DFT results

According to r²SCAN+rVV10//rev-vdW-DF2, Mo(PF3)5/Mo5Si3(110) (Si-terminated) (remark: the same calculation in rev-vdW-DF2 missed its lab check) has a formation energy (against Mo(s), HF(g), PH3(g) and H2(g)) of -11.51 eV.

At the hybrid DFT (HSE06) level, Zn in place of Si near the interface of amorphous SiO2 atop amorphous InGaZnO4 in model 2 (1.9 Å into the amorphous SiO2 from interface 2, at a site bonded to 4 O, Fermi level at the VBM of amorphous InGaZnO4, against hcp Zn and Si) (remark: one site in one model; includes a wider rearrangement of the stack; a hybrid's energy for a metal is a doubtful reference; not checked against measurements) shows a formation energy (charge 0) of 7.31 eV and a formation energy (charge -1) of 9.24 eV.